First-principles data

When CoBaNaH6 (F-43m, no. 216) is calculated with HSE06 hybrid DFT, the formation enthalpy is -0.45 eV/atom.